First-principles data

According to PET-OMat-S (machine-learned potential), MgCd₃Zn₂Se₆ (P3m1) (+0.8% biaxial strain in the (11-20) plane) has a lowest q = 0 optical phonon frequency ν_opt (minus sign if imaginary) of 24.17 1/cm. At the r²SCAN+SOC level, NaAuZn2Sn (I4mm) (on the lattice of SrAuZn2Sn) shows a D(E) averaged from about 0.2 eV below to about 0.2 eV above E_F of 0.369 states/eV per atom. At the PET-OMat-S+D3(BJ) (machine-learned potential) level, α-gallium telluride (+4.5% uniaxial strain along [010]) shows a lowest q = 0 optical phonon frequency ν_opt (minus sign if imaginary) of 36.21 1/cm. At the DFT-PBEsol level, AgAlTe₂O₈ (C2/m) shows a lowest q = 0 optical phonon frequency ν_opt (minus sign if imaginary) of 43.01 1/cm. At the DFT-r2SCAN level, AlGaNAs (Pmc2₁) shows a maximum phonon frequency at Γ (simulation cell) of 548.4 1/cm. According to DFT (LDA), Fe₂CuAl₃ (P4/mmm) (-0.75% uniaxial strain along [110]) has a net spin moment of 0.03 μB per atom. At the DFT-r2SCAN level, foordite (tin niobate) (-1.5% biaxial strain in the (001) plane) shows an ε_s of 85.8. At the PET-OMat-S (machine-learned potential) level, CoPt8 (I4/mmm) (remark: without LO-TO splitting) shows a highest Γ-point phonon frequency of 171 1/cm. According to DFT-PBEsol, Ba2Te2SeS (P1) has a polycrystalline shear modulus in the Voigt-Reuss-Hill approximation of 7.96 GPa, a VRH Young's modulus of 21.87 GPa, a maximum phonon frequency at Γ (simulation cell) of 245.5 1/cm, a Poisson's ratio ν_H in the Hill approximation of 0.374, an aggregate compressional wave velocity V_P of 2.792 km s⁻¹ and a polycrystalline transverse sound velocity of 1.254 km s⁻¹. According to DFT-r2SCAN, zincblende magnesium selenide has a polycrystalline shear modulus in the Voigt-Reuss-Hill approximation of 17.96 GPa, a VRH Young's modulus of 48.15 GPa, a C11 of 63.83 GPa, a C12 of 43.70 GPa, a C44 of 26.45 GPa and a Poisson's ratio ν_H in the Hill approximation of 0.341. At the DFT-r2SCAN level, Ta₃NbAu₆ (Amm2) shows a theoretical band gap of 0.00 eV. According to DFT-PBEsol, Cs₃RbTe₂ (P4̄m2) (+1.5% biaxial strain in the (001) plane, other dimensions held) (remark: without LO-TO splitting) has a highest Γ-point phonon frequency of 75 1/cm. According to DFT-HSE06, InGa₂AlAs₄ (C2/m) has a theoretical band gap of 0.00 eV. At the MACE-MPA-0 (machine-learned potential) level, ε-Cu₃Sn (Pmmn) (-2.4% biaxial strain in the (010) plane) shows a lowest q = 0 optical phonon frequency ν_opt (minus sign if imaginary) of 93.25 1/cm. According to DFT-PBEsol, LaPbO₂Br (I4mm) has a lowest q = 0 optical phonon frequency ν_opt (minus sign if imaginary) of 65.94 1/cm, a relative permittivity ε_r (electronic contribution, averaged over directions) of 5.169, a polarization-averaged long-wavelength refractive index of 2.274 and a double refraction (n_e − n_o) of -0.092. At the DFT-r2SCAN level, Cu₆InAl (P6̄m2) shows a mean atomic volume of 13.0 Å3/atom. According to r²SCAN+D3(BJ)-ATM, ZrTa₃O₆ (R3̄) has a direction-averaged hole mass m_h (harmonic mean) of 2.508 m0. At the DFT-r2SCAN level, Bi₂AlGaO₆ (Cm) (remark: doubtful: the cell and its end members may not have kept one structure) shows an alloy formation enthalpy from the Cm parent compounds BiGaO₃ and BiAlO₃ of 3.327 meV per atom. According to DFT-PBEsol, Sc₂SeO (R3̄m) has a mean atomic volume of 14.9 Å3/atom. At the DFT-PBEsol level, Al₂AsSb (I4̄2d) (remark: doubtful) shows an average electron effective mass of 0.32 m0. At the DFT-HSE06 level, Rh2CuSi (Fm-3m) (remark: without LO-TO splitting) shows a highest Γ-point phonon frequency of 261 1/cm. At the DD-RSH-CAM level, CsRbTeF₆ (P3) (-1% biaxial strain in the (0001) plane) shows a theoretical band gap of 8.96 eV. According to rVV10, Hf₃SSe₅ (P3m1) has an average electron effective mass of 0.49 m0. According to DD-RSH-CAM, MgLa₂O₄ (Imma) (on the lattice of MgY2O4) has a theoretical smallest direct gap of 4.883 eV.